Simulation summary

| Crystal | System | Method | Remark | Segregation energy from a substitutional site in bulk CuAl2 (negative if bound) (most stable site) [eV] |
|---|---|---|---|---|
| Cu on an Al site at the Al-terminated θ-CuAl<sub>2</sub>(001)/Ta-terminated WC-type TaN(0001) coincidence interface | TaN strained 0.1% and -3.7% to fit a 3:15 surface-cell match at 15°, antisite density one per 1.08 nm² | RPBE | not checked against measurements; an idealized interface, with no sites tried inside the TaN | -0.41 |